{"formula": "NbVF6", "sg": "I4/mmm", "case": "+4.5% biaxial strain in the (001) plane, other dimensions held", "xc": "MACE-MPA-0 (machine-learned potential)", "frequency of the highest optical mode at Γ in the computed cell [cm-1]": 490.8, "E_strain [meV/atom]": 38.60, "average in-plane stress (tensile positive) [GPa]": 6.748}
{"formula": "rock-salt CaO", "sg": "Fm-3m", "case": "-3% biaxial strain in the (111) plane", "xc": "HSE", "calculated E_g^dir [eV]": 5.568, "measured": "unstrained CaO (NaCl structure, Fm-3m): smallest direct gap = 6.88 eV (2 K, at X)"}
{"formula": "MgPt5As", "sg": "P4/mmm, tetragonal", "xc": "r²SCAN", "atomic volume [Å³ per atom]": 16}
{"formula": "PtAg5", "sg": "P4/mmm", "xc": "mBEEF", "formation energy from the elements [eV per atom]": 0.0}
{"formula": "CuAgIn4", "sg": "P4/mmm, tetragonal", "xc": "SevenNet-l3i5 (machine-learned potential)", "G_VRH [GPa]": 9.30, "Hill-averaged Young's modulus [GPa]": 26.24, "elastic constant C11 [GPa]": 64.00, "elastic constant C12 [GPa]": 43.12, "elastic constant C13 [GPa]": 41.98, "elastic constant C33 [GPa]": 58.55}
{"formula": "Pd2AuGaSn", "sg": "P3m1", "xc": "optB88-vdW", "calculated band gap [eV]": 0.0}
{"formula": "zinc-blende AlP", "case": "uniaxial strain ∥ [110]: -1%", "xc": "rSCAN", "atomic volume [Å³ per atom]": 20}
{"formula": "NbSe3S8", "sg": "C2, monoclinic", "xc": "rSCAN", "remark": "doubtful: it includes the strain energy of another functional's geometry", "formation energy from the elements [eV per atom]": 0.0}
{"formula": "ordered BeSi0.5Ge0.5P1.5Sb0.5", "sg": "P1, triclinic", "xc": "GGA-PBEsol", "remark": "doubtful", "static dielectric constant ε_0": 13}
{"formula": "BeHgS2", "sg": "P-4m2, tetragonal", "xc": "PET-MAD-S 1.6 (machine-learned potential)", "G_VRH [GPa]": 33.53, "Hill-averaged Young's modulus [GPa]": 87.62, "elastic constant C11 [GPa]": 123.4, "elastic constant C12 [GPa]": 34.30, "elastic constant C13 [GPa]": 62.52, "elastic constant C33 [GPa]": 118.5}
{"formula": "Nb2MoCo", "sg": "P4/mmm", "case": "+3.6% uniaxial strain along [001]", "xc": "PBEsol+DMFT", "largest long-lived d-shell local moment in the paramagnetic state [μ_B]": 0.687, "maximum instantaneous local moment of a d shell [μ_B]": 1.740, "mass enhancement m*/m": 1.671}
{"formula": "CuSiO3", "sg": "Pmma, orthorhombic", "case": "biaxially strained by +0.5% in the (001) plane", "xc": "rVV10", "remark": "not the ground state", "maximum atom-resolved spin moment [μ_B]": 0.665, "E_strain [meV/atom]": 0.304, "average in-plane stress (tensile positive) [GPa]": 0.823}
{"formula": "Bi2ScO4F", "sg": "C2/m, monoclinic", "xc": "r2SCAN+D3(BJ)-ATM", "formation energy from the elements [eV per atom]": -2.3}
{"formula": "Sb2Se2Te", "sg": "R3m, rhombohedral", "case": "-3% uniaxial deformation along [0001], cell otherwise fixed", "xc": "rVV10", "lowest zone-centre optic mode frequency (negative when imaginary) [cm-1]": 48.28}
{"formula": "MgPdNiIn", "sg": "F-43m", "xc": "BLYP", "atomic volume [Å³ per atom]": 17}
{"formula": "TiV2C", "sg": "Cmcm, orthorhombic", "xc": "GGA-PBEsol", "electrical resistivity at 300 K [μΩ cm]": 41}